DFT results

unsupported (111) nanosheet comprising 5 cationic layers of orthorhombic Pca21-Hf0.5Zr0.5O2, polar axis c, Hf and Zr in alternate planes, with 1 × (O added as a peroxide) on each face per 45 Å² cell
functional: r²SCAN+rVV10
remark: not checked against measurements
cation layer 1–2 spacing (numbering from the +P face): 2.989 Å
cation layer 2–3 spacing (numbering from the +P face): 2.963 Å
cation layer 3–4 spacing (numbering from the +P face): 2.962 Å
cation layer 4–5 spacing (numbering from the +P face): 2.973 Å

unsupported (100) nanosheet comprising 5 cationic layers of orthorhombic Pbcn-HfO2, indexed on a 4.9 × 5.7 × 5.2 Å cell, bare
functional: r²SCAN+rVV10
remark: not checked against measurements
mean interplanar spacing of cation planes 1 and 2 over both film surfaces, indexed from each surface inwards: 2.434 Å
mean interplanar spacing of cation planes 2 and 3 over both film surfaces, indexed from each surface inwards: 2.453 Å

unsupported (011) nanosheet comprising 6 cationic layers of orthorhombic Pca21-ZrO2, polar axis c, with 1 × (OH⁻ added on the positive face and H⁺ added on the negative face) per 38 Å² cell
functional: r²SCAN+rVV10
remark: not checked against measurements
cation layer 1–2 spacing (numbering from the +P face): 1.387 Å
cation layer 2–3 spacing (numbering from the +P face): 2.001 Å
cation layer 3–4 spacing (numbering from the +P face): 1.720 Å
cation layer 4–5 spacing (numbering from the +P face): 1.904 Å
cation layer 5–6 spacing (numbering from the +P face): 1.607 Å

freestanding (110)-oriented film of rocksalt GaN (Fm-3m, 12 cation layers thick), bare
functional: r²SCAN+rVV10
remark: not checked against measurements; it may have no barrier to the lower form; only metastable
mean interplanar spacing of cation planes 1 and 2 over both film surfaces, indexed from each surface inwards: 1.449 Å
mean interplanar spacing of cation planes 2 and 3 over both film surfaces, indexed from each surface inwards: 1.836 Å
mean interplanar spacing of cation planes 3 and 4 over both film surfaces, indexed from each surface inwards: 1.340 Å
mean interplanar spacing of cation planes 4 and 5 over both film surfaces, indexed from each surface inwards: 1.576 Å
mean interplanar spacing of cation planes 5 and 6 over both film surfaces, indexed from each surface inwards: 1.437 Å
mean interplanar spacing of cation planes 6 and 7 over both film surfaces, indexed from each surface inwards: 1.531 Å

substrate-free TiO2 film (tetragonal rutile, P42/mnm) with (101) orientation and 7 layers of cations, bare
functional: r²SCAN+rVV10
remark: not checked against measurements
mean interplanar spacing of cation planes 1 and 2 over both film surfaces, indexed from each surface inwards: 2.355 Å
mean interplanar spacing of cation planes 2 and 3 over both film surfaces, indexed from each surface inwards: 2.550 Å
mean interplanar spacing of cation planes 3 and 4 over both film surfaces, indexed from each surface inwards: 2.459 Å

substrate-free SnO2 film (tetragonal rutile, P42/mnm) with (110) orientation and 4 layers of cations, 2×1 cell, with 2 × (O replaced by 2 F) on each face per 43 Å² cell
functional: r²SCAN+rVV10
remark: not checked against measurements
mean interplanar spacing of cation planes 1 and 2 over both film surfaces, indexed from each surface inwards: 3.350 Å
mean interplanar spacing of cation planes 2 and 3 over both film surfaces, indexed from each surface inwards: 3.358 Å